First-principles data

GeTe (germanium telluride) (space group #198), (201) face by DFT (r2SCAN) -> surface energy per unit area 0.3 J/m^2
TiTaC (space group R-3m) by DFT (r2SCAN) -> total magnetic moment per atom 0.0 μB/atom